Simulation summary

| Compound | Space group | Functional | Remark | Mixing energy relative to Fe and Cu in the Fm3̄m structure [meV/atom] |
|---|---|---|---|---|
| Fe-Cu compound FeCu | P4/mmm, tetragonal | PBEsol | doubtful: the cell and its end members may not have kept one structure | 131.9 |